a-InGaZnO (In:Ga:Zn = 3:1:1), O atom (bonded to 2 In and 1 Zn; 3.55 Å from the defect) at interstitial H (charge -1; as H on metal; nearest metals In at 1.9 Å, In at 2.1 Å, In at 2.9 Å, In at 3.2 Å and In at 3.7 Å) | HSE06 on r2SCAN geometries (remark: such values missed their lab check; a learned potential made the glass; usually not the lowest form at this charge; includes a lasting rearrangement of the glass) | NQCC C_Q for ¹⁷O: 5.44 MHz
InGaZnO4 in a low-density amorphous state at 4.75 g/cm³, O atom (bonded to 1 In, 1 Ga and 1 Zn; 2.88 Å from the defect) at interstitial H (charge -1; as a hydroxyl; nearest metals Zn at 2.5 Å, Zn at 2.5 Å, Zn at 3.2 Å, Ga at 3.6 Å and In at 3.6 Å) | LAK on r2SCAN geometries (remark: such values missed their lab check; a learned potential made the glass; metals trap two of the electrons, and in HSE06 such forms are almost never as stable as charge +1) | NQCC C_Q for ¹⁷O: 3.22 MHz
amorphous indium gallium oxide with an atomic In:Ga ratio of 1:5, O atom (bonded to 3 Ga; 2.38 Å from the defect) at interstitial H (charge +1; as a hydroxyl; nearest metals Ga at 2.3 Å, Ga at 2.4 Å, Ga at 2.5 Å, Ga at 2.8 Å and Ga at 3.4 Å) | LAK on r2SCAN geometries (remark: such values missed their lab check; a learned potential made the glass; includes a lasting rearrangement of the glass) | NQCC C_Q for ¹⁷O: 4.50 MHz
amorphous Ga-Zn oxide (Ga:Zn = 1:1), O atom (bonded to 1 Ga and 3 Zn at 1.84 to 2.21 Å), defect-free, quenched sample 1 | r2SCAN with semicore states (remark: such values missed their lab check; a learned potential made the glass) | NQCC C_Q for ¹⁷O: -2.11 MHz
amorphous indium zinc oxide with an atomic In:Zn ratio of 1:1, O atom (bonded to 3 In and 1 Zn; 3.63 Å from the defect) at interstitial H (charge -1; as H on metal; nearest metals Zn at 1.8 Å, In at 1.9 Å, Zn at 2.0 Å, Zn at 3.0 Å and In at 3.1 Å) | HSE06 on r2SCAN geometries (remark: such values missed their lab check; a learned potential made the glass; it may ionize in a larger cell; usually not the lowest form at this charge) | NQCC C_Q for ¹⁷O: 1.93 MHz
a-InGaZnO (In:Ga:Zn = 1:4:1), O atom (bonded to 2 In and 2 Ga at 2.00 to 2.21 Å), sample 1, generated by quenching, no defect introduced | LAK on r2SCAN geometries (remark: such values missed their lab check; a learned potential made the glass; the sign means little, as η is near 1) | NQCC C_Q for ¹⁷O: -1.35 MHz
a-InGaZnO (In:Ga:Zn = 2:3:1), O atom (bonded to 2 In and 1 Ga; to 2 In, 1 Ga and 1 Zn without the defect; 3.23 Å from the defect) at an O vacancy holding one H (charge -1; as H on metal; the missing O was bonded to 2 In, 1 Ga and 1 Zn; nearest metals In at 1.5 Å, In at 1.8 Å, In at 2.6 Å, In at 2.8 Å and Ga at 3.4 Å) | HSE06 on r2SCAN geometries (remark: such values missed their lab check; a learned potential made the glass; metals trap two of the electrons, and in HSE06 such forms are almost never as stable as charge +1) | NQCC C_Q for ¹⁷O: 4.33 MHz
amorphous In-Ga-Zn oxide (In:Ga:Zn = 2:1:3), O atom (bonded to 2 In, 1 Ga and 1 Zn; 3.31 Å from the defect) at an O vacancy holding one H (charge +1; as H on metal; the missing O was bonded to 2 In and 1 Zn; nearest metals Zn at 1.8 Å, In at 2.0 Å, In at 2.3 Å, In at 3.3 Å and Zn at 3.5 Å) | r2SCAN meta-GGA (remark: such values missed their lab check; a learned potential made the glass) | NQCC C_Q for ¹⁷O: 3.70 MHz | quadrupolar asymmetry: 0.77
amorphous indium zinc oxide with an atomic In:Zn ratio of 1:5, O atom (bonded to 5 Zn at 2.01 to 2.13 Å), sample 1, generated by quenching, no defect introduced | r2SCAN meta-GGA (remark: such values missed their lab check; a learned potential made the glass) | NQCC C_Q for ¹⁷O: -1.85 MHz | quadrupolar asymmetry: 0.27
a-InGaZnO (In:Ga:Zn = 4:2:3), O atom (bonded to 1 In, 1 Ga and 2 Zn; 3.99 Å from the defect) at an O vacancy holding one H (charge -1; as H on metal; the missing O was bonded to 3 In and 1 Zn; nearest metals In at 2.2 Å, In at 2.2 Å, Zn at 2.3 Å, In at 2.3 Å and Ga at 3.2 Å) | r2SCAN meta-GGA (remark: such values missed their lab check; a learned potential made the glass; it may ionize in a larger cell; metals trap two of the electrons, and in HSE06 such forms are almost never as stable as charge +1) | NQCC C_Q for ¹⁷O: 3.58 MHz | quadrupolar asymmetry: 0.33
amorphous indium zinc oxide with an atomic In:Zn ratio of 2:1, O atom (bonded to 1 In and 3 Zn; 2.94 Å from the defect) at an O vacancy holding two H (charge +2; as one H on metal and a hydroxyl; the missing O was bonded to 2 In and 2 Zn; nearest metals In at 2.0 Å, Zn at 2.1 Å, In at 2.7 Å, Zn at 3.3 Å and Zn at 3.4 Å) | LAK on r2SCAN geometries (remark: such values missed their lab check; a learned potential made the glass) | NQCC C_Q for ¹⁷O: -0.40 MHz
a-InGaZnO (In:Ga:Zn = 2:1:1), O atom (bonded to 2 In and 2 Zn at 1.95 to 2.11 Å), sample 1, generated by quenching, no defect introduced | r2SCAN meta-GGA (remark: such values missed their lab check; a learned potential made the glass) | NQCC C_Q for ¹⁷O: 2.24 MHz | quadrupolar asymmetry: 0.65